Calculated properties

crystal; space group; functional; remark; enthalpy of mixing ΔH_mix from the Immm end members Ca6Zn5Sn and Li6Zn5Sn [meV per atom]
orthorhombic LiCa5Zn5Sn; Imm2; SG4; doubtful: the cell and its end members may not have kept one structure; 24.46